Calculated properties

Task: estimate the N12 result for an ultrathin sheet of Ta2W2MoS10 (space group Cm, monoclinic) (2 layers).
Answer: work function 5.5 eV

Task: estimate the r2SCAN+SOC result for the (110) surface of Y5Pd4In (space group P4/mmm) (4.9 Å film).
Answer: work function 3.1 eV

Task: estimate the r2SCAN+D3(BJ)-ATM result for the (100) face of Ca4Zn3In (space group I4/mmm, tetragonal) (7.8 Å film).
Answer: work function 3.3 eV

Q: What does rev-vdW-DF2 give for an arsenic substitutional on sulfur in a sheet of WSTe (1 in 12) (remark: doubtful)?
A: The work function is 5.1 eV.

Task: estimate the DFT (PBEsol) result for the (001) surface of ZrBi (space group P4/nmm) (12.5 Å film).
Answer: work function 4.5 eV

Task: estimate the MS0 result for a (10-10) slab of Mg3La3PdIn2 (about 13 Å thick (on the ordered crystal's own axes)).
Answer: work function 3.0 eV

Q: What does HISS give for the (010) face of Hf2Ti3Ge4 (space group P21/c, monoclinic) (13.7 Å film)?
A: The work function is 3.3 eV.

Task: estimate the DFT (PBEsol) result for the (10-10) face of IrCu3 (space group P63/mmc, hexagonal) (13.4 Å film).
Answer: work function 5.2 eV